Calculated properties

At the ωB97M-V/SMD//B3LYP-D4 level, the aqueous cleavage of the Si-O bond of SiF2-O in the ring SiF2O(SiH2O) (a cluster model of strained SiO2) by F⁻ (associative pathway, 3 additional explicit waters, etchant concentration 1 mol/L) (remark: this method missed its lab check; rough, as its top isn't a saddle) shows a ΔG‡ component at 25 °C from the electronic energy in vacuum of -22.8 kJ/mol, a continuum solvation correction ΔΔG_solv to the free-energy barrier at 25 °C of -1.2 kJ/mol, a ΔZPE‡ at 25 °C of 5.5 kJ/mol and a thermal enthalpy contribution to the Gibbs free energy of activation at 25 °C of 0.9 kJ/mol. At the ωB97M-V/SMD//B3LYP-D4 level, the cleavage of the Ti–O bond by H₂O₂ (O–O bond retained) in water for the Ti(OH)₃-OTi(OH)₃ cluster model of TiO₂ (3 extra explicit H2O, [etchant] = 1 M, incoming ligand coordinates to the metal first) (remark: this method missed its lab check; the metal has fewer neighbors than in many solids, so may react far more easily than its film; the metal may hold too few waters; ωB97M-V's barriers on metals are below measured ones; forms with a further bridge, which can be much lower, were left out) shows a ΔG‡ component at 25 °C from the electronic energy in vacuum of 57.9 kJ/mol, a continuum solvation correction ΔΔG_solv to the free-energy barrier at 25 °C of -6.6 kJ/mol, a ΔZPE‡ at 25 °C of -3.7 kJ/mol, a thermal enthalpy contribution to the Gibbs free energy of activation at 25 °C of -0.9 kJ/mol and an entropic component of the activation free energy (−TΔS, 25 °C) of 0.3 kJ/mol. At the ωB97M-V/SMD//B3LYP-D4 level, the aqueous cleavage of the Ge-N bond of GeF3-NHGe(OH)3 (a cluster model of the oxidised surface of a nitride of Ge) by F⁻ (3 further explicit waters, etchant at 1 mol/L, associative path) (remark: this method missed its lab check) shows a ΔG‡ component at 25 °C from the electronic energy in vacuum of 39.0 kJ/mol, a continuum solvation correction ΔΔG_solv to the free-energy barrier at 25 °C of 16.4 kJ/mol, a ΔZPE‡ at 25 °C of -5.7 kJ/mol, a thermal enthalpy contribution to the Gibbs free energy of activation at 25 °C of 0.5 kJ/mol and an entropic component of the activation free energy (−TΔS, 25 °C) of -1.3 kJ/mol. According to ωB97M-V/SMD//B3LYP-D4, Si-F hydrolysis of Si(SiH₃)₃-F by H2O (halogen-etched Si cluster model, aqueous) (associative route in pure H₂O, 2 explicit waters in addition to the reactants) (remark: this method missed its lab check) has a ΔG‡ component at 25 °C from the electronic energy in vacuum of 46.0 kJ/mol, a continuum solvation correction ΔΔG_solv to the free-energy barrier at 25 °C of -17.1 kJ/mol, a ΔZPE‡ at 25 °C of 2.3 kJ/mol, a thermal enthalpy contribution to the Gibbs free energy of activation at 25 °C of -6.3 kJ/mol and an entropic component of the activation free energy (−TΔS, 25 °C) of 56.7 kJ/mol. At the ωB97M-V/SMD//B3LYP-D4 level, H₃PO₄-facilitated water attack on cluster-modeled SiO₂ (Si(OSiH₃)₂Cl-OSiH₃) with Si-O bond rupture in an aqueous medium (associative pathway, 3 additional explicit waters, etchant concentration 1 mol/L) (remark: this method missed its lab check; a structure keeps a stray imaginary mode) shows a ΔG‡ component at 25 °C from the electronic energy in vacuum of -20.3 kJ/mol, a continuum solvation correction ΔΔG_solv to the free-energy barrier at 25 °C of 34.5 kJ/mol, a ΔZPE‡ at 25 °C of -10.0 kJ/mol and a thermal enthalpy contribution to the Gibbs free energy of activation at 25 °C of -2.6 kJ/mol. According to ωB97M-V/SMD//B3LYP-D4, the aqueous cleavage of the W-N bond of WO2(OH)-NHWO2OH (a cluster model of the oxidised surface of a nitride of W) by HF with H3O⁺ (3 further explicit waters, etchant at 1 mol/L, its parts already together, a path on which the metal first binds the new group) (remark: this method missed its lab check; the metal has fewer neighbors than in many solids, so may react far more easily than its film; the metal may hold too few waters; ωB97M-V's barriers on metals are below measured ones; forms with a further bridge, which can be much lower, were left out) has a ΔG‡ component at 25 °C from the electronic energy in vacuum of 35.4 kJ/mol, a continuum solvation correction ΔΔG_solv to the free-energy barrier at 25 °C of -1.9 kJ/mol, a ΔZPE‡ at 25 °C of -5.8 kJ/mol, a thermal enthalpy contribution to the Gibbs free energy of activation at 25 °C of -2.8 kJ/mol and an entropic component of the activation free energy (−TΔS, 25 °C) of 5.9 kJ/mol. According to ωB97M-V/SMD//B3LYP-D4, aqueous-phase Si–H scission by OH⁻ in the SiH(SiH₃)(OH)-H cluster model of Si (associative pathway, 3 additional explicit waters, etchant concentration 1 mol/L) (remark: this method missed its lab check) has a ΔG‡ component at 25 °C from the electronic energy in vacuum of 49.9 kJ/mol, a continuum solvation correction ΔΔG_solv to the free-energy barrier at 25 °C of -2.4 kJ/mol, a ΔZPE‡ at 25 °C of -3.6 kJ/mol, a thermal enthalpy contribution to the Gibbs free energy of activation at 25 °C of -4.9 kJ/mol and an entropic component of the activation free energy (−TΔS, 25 °C) of 12.4 kJ/mol. According to ωB97M-V/SMD//B3LYP-D4, the aqueous cleavage of the Sn-O bond of Sn(OH)3-OSn(OH)2CH3 (a cluster model of a tin-oxo resist) by F⁻ (3 further explicit waters, etchant at 1 mol/L, a path on which the metal first binds the new group) (remark: this method missed its lab check; the metal has fewer neighbors than in many solids, so may react far more easily than its film; the metal may hold too few waters; ωB97M-V's barriers on metals are below measured ones; forms with a further bridge, which can be much lower, were left out) has a ΔG‡ component at 25 °C from the electronic energy in vacuum of 22.1 kJ/mol, a continuum solvation correction ΔΔG_solv to the free-energy barrier at 25 °C of 25.5 kJ/mol, a ΔZPE‡ at 25 °C of -7.5 kJ/mol, a thermal enthalpy contribution to the Gibbs free energy of activation at 25 °C of -0.6 kJ/mol and an entropic component of the activation free energy (−TΔS, 25 °C) of 1.1 kJ/mol. According to ωB97M-V/SMD//B3LYP-D4, SiGe cluster model Ge(SiH₃)₃-H undergoing Ge-H oxidation by H₂SO₅ in water (3 additional explicit water molecules, 1 M preassociated etchant, single-step oxidation) (remark: this method missed its lab check; B3LYP-D4 and ωB97M-V disagree, so the saddle may be misplaced; probably too high, as this functional overestimates saddles with a long O-O bond; ωB97M-V's barriers for Ge and SiGe are far above those from measured etch rates) has a ΔG‡ component at 25 °C from the electronic energy in vacuum of 86.8 kJ/mol, a continuum solvation correction ΔΔG_solv to the free-energy barrier at 25 °C of -1.5 kJ/mol, a ΔZPE‡ at 25 °C of -8.8 kJ/mol, a thermal enthalpy contribution to the Gibbs free energy of activation at 25 °C of 3.7 kJ/mol and an entropic component of the activation free energy (−TΔS, 25 °C) of 45.4 kJ/mol. At the ωB97M-V/SMD//B3LYP-D4 level, the H₃PO₄-aided water scission of the Si-O bond in Si(OH)₂F-OH, in the aqueous phase (associative pathway, 3 additional explicit waters, etchant concentration 1 mol/L) (remark: this method missed its lab check) shows a ΔG‡ component at 25 °C from the electronic energy in vacuum of -65.9 kJ/mol, a continuum solvation correction ΔΔG_solv to the free-energy barrier at 25 °C of 46.8 kJ/mol, a ΔZPE‡ at 25 °C of 14.6 kJ/mol, a thermal enthalpy contribution to the Gibbs free energy of activation at 25 °C of -6.8 kJ/mol and an entropic component of the activation free energy (−TΔS, 25 °C) of 67.3 kJ/mol. According to ωB97M-V/SMD//B3LYP-D4, the Si–O bond-breaking reaction of the SiO₂ model cluster Si(OSiH₃)₃-OSiH₃ with HO₂⁻ (O–O bond retained) in water (associative pathway, 3 additional explicit waters, etchant concentration 1 mol/L) (remark: this method missed its lab check) has a ΔG‡ component at 25 °C from the electronic energy in vacuum of -111.4 kJ/mol, a continuum solvation correction ΔΔG_solv to the free-energy barrier at 25 °C of 88.2 kJ/mol, a ΔZPE‡ at 25 °C of 13.8 kJ/mol, a thermal enthalpy contribution to the Gibbs free energy of activation at 25 °C of -5.3 kJ/mol and an entropic component of the activation free energy (−TΔS, 25 °C) of 71.3 kJ/mol. According to ωB97M-V/SMD//B3LYP-D4, the aqueous cleavage of the Si-N bond of Si(NH2)2(OH)-NHSiH3 (a cluster model of silicon nitride) by acid hydrolysis with H3O⁺ (1 further explicit water, etchant at 1 mol/L, associative path) (remark: this method missed its lab check; probably overstates the barrier, as another protonated group would leave first; with so few waters the barrier may be far off; ωB97M-V's Si-N barriers are far below those from measured etch rates) has a ΔG‡ component at 25 °C from the electronic energy in vacuum of 164.1 kJ/mol, a continuum solvation correction ΔΔG_solv to the free-energy barrier at 25 °C of -66.2 kJ/mol, a ΔZPE‡ at 25 °C of -7.4 kJ/mol, a thermal enthalpy contribution to the Gibbs free energy of activation at 25 °C of -7.3 kJ/mol and an entropic component of the activation free energy (−TΔS, 25 °C) of 16.6 kJ/mol. According to ωB97M-V/SMD//B3LYP-D4, aqueous Ga-O scission with HF as the etching species (GaCl₂(H₂O)-OGa(OH)₂(H₂O) cluster for Ga₂O₃) (3 extra explicit H2O, [etchant] = 1 M, incoming ligand coordinates to the metal first) (remark: this method missed its lab check; the metal has fewer neighbors than in many solids, so may react far more easily than its film; the metal may hold too few waters; ωB97M-V's barriers on metals are below measured ones; forms with a further bridge, which can be much lower, were left out) has a ΔG‡ component at 25 °C from the electronic energy in vacuum of 63.3 kJ/mol, a continuum solvation correction ΔΔG_solv to the free-energy barrier at 25 °C of -49.5 kJ/mol, a ΔZPE‡ at 25 °C of 4.1 kJ/mol, a thermal enthalpy contribution to the Gibbs free energy of activation at 25 °C of -2.7 kJ/mol and an entropic component of the activation free energy (−TΔS, 25 °C) of 6.7 kJ/mol. According to ωB97M-V/SMD//B3LYP-D4, the etch reaction in which H₃PO₄ in water breaks the Zn-O bond of Zn(OH)(H₂O)₂-OZn(OH)(H₂O)₂ (a cluster mimicking IGZO, ITO or another oxide of In, Ga, Zn or Sn) (3 extra explicit H2O, [etchant] = 1 M, incoming ligand coordinates to the metal first) (remark: this method missed its lab check; the metal has fewer neighbors than in many solids, so may react far more easily than its film; the metal may hold too few waters; ωB97M-V's barriers on metals are below measured ones; forms with a further bridge, which can be much lower, were left out) has a ΔG‡ component at 25 °C from the electronic energy in vacuum of 80.3 kJ/mol, a continuum solvation correction ΔΔG_solv to the free-energy barrier at 25 °C of -43.5 kJ/mol, a ΔZPE‡ at 25 °C of -7.2 kJ/mol, a thermal enthalpy contribution to the Gibbs free energy of activation at 25 °C of 0.7 kJ/mol and an entropic component of the activation free energy (−TΔS, 25 °C) of -1.3 kJ/mol. At the ωB97M-V/SMD//B3LYP-D4 level, acid hydrolysis of the Ge–H bond in GeH₃-H by aqueous H₃O⁺ (3 additional explicit water molecules, 1 M etchant, direct pathway without adduct formation) (remark: this method missed its lab check; ωB97M-V's barriers for Ge and SiGe are far above those from measured etch rates) shows a ΔG‡ component at 25 °C from the electronic energy in vacuum of 84.8 kJ/mol, a continuum solvation correction ΔΔG_solv to the free-energy barrier at 25 °C of 11.8 kJ/mol, a ΔZPE‡ at 25 °C of 3.9 kJ/mol, a thermal enthalpy contribution to the Gibbs free energy of activation at 25 °C of -2.8 kJ/mol and an entropic component of the activation free energy (−TΔS, 25 °C) of 46.6 kJ/mol. According to ωB97M-V/SMD//B3LYP-D4, HF/H₃O⁺ attack on the Si-N bond of SiF₂-NH in the cyclic Si3N4 model cluster SiF₂NH(SiH₂NH) in aqueous solution (3 additional explicit water molecules, 1 M preassociated etchant, associative pathway) (remark: this method missed its lab check; rough, as its top isn't a saddle; ωB97M-V's Si-N barriers are far below those from measured etch rates) has a ΔG‡ component at 25 °C from the electronic energy in vacuum of -98.2 kJ/mol, a continuum solvation correction ΔΔG_solv to the free-energy barrier at 25 °C of 63.4 kJ/mol, a ΔZPE‡ at 25 °C of 12.8 kJ/mol, a thermal enthalpy contribution to the Gibbs free energy of activation at 25 °C of 3.8 kJ/mol and an entropic component of the activation free energy (−TΔS, 25 °C) of 45.4 kJ/mol. At the ωB97M-V/SMD//B3LYP-D4 level, the aqueous cleavage of the Ge-O bond of Ge(GeH3)3-OGeH3 (a cluster model of germanium's native oxide) by H2O2 (keeping its O-O bond) (3 additional explicit water molecules, 1 M etchant, direct pathway without adduct formation) (remark: this method missed its lab check; rough, as its top isn't a saddle) shows a ΔG‡ component at 25 °C from the electronic energy in vacuum of 117.4 kJ/mol, a continuum solvation correction ΔΔG_solv to the free-energy barrier at 25 °C of -58.9 kJ/mol, a ΔZPE‡ at 25 °C of -4.0 kJ/mol, a thermal enthalpy contribution to the Gibbs free energy of activation at 25 °C of 0.9 kJ/mol and an entropic component of the activation free energy (−TΔS, 25 °C) of 52.6 kJ/mol. According to ωB97M-V/SMD//B3LYP-D4, the breaking of the Si–N bond by two molecules of aqueous HF in a Si(NH₂)F₂-N(SiH₃)₂ cluster representing silicon nitride (3 additional explicit water molecules, 1 M preassociated etchant, associative pathway) (remark: this method missed its lab check; rough, as its top isn't a saddle; ωB97M-V's Si-N barriers are far below those from measured etch rates) has a ΔG‡ component at 25 °C from the electronic energy in vacuum of 0.4 kJ/mol, a continuum solvation correction ΔΔG_solv to the free-energy barrier at 25 °C of -21.2 kJ/mol, a ΔZPE‡ at 25 °C of 7.1 kJ/mol, a thermal enthalpy contribution to the Gibbs free energy of activation at 25 °C of 1.0 kJ/mol and an entropic component of the activation free energy (−TΔS, 25 °C) of 52.1 kJ/mol. At the ωB97M-V/SMD//B3LYP-D4 level, the aqueous cleavage of the Si-N bond of SiCl(OH)2-NHSiH3 (a cluster model of nitride with leftover Cl) by HF2⁻ (associative pathway, 3 additional explicit waters, etchant concentration 1 mol/L) (remark: this method missed its lab check; a lower path may exist; ωB97M-V's Si-N barriers are far below those from measured etch rates) shows a ΔG‡ component at 25 °C from the electronic energy in vacuum of -25.2 kJ/mol, a continuum solvation correction ΔΔG_solv to the free-energy barrier at 25 °C of 20.0 kJ/mol, a ΔZPE‡ at 25 °C of 16.8 kJ/mol, a thermal enthalpy contribution to the Gibbs free energy of activation at 25 °C of -2.0 kJ/mol and an entropic component of the activation free energy (−TΔS, 25 °C) of 58.6 kJ/mol.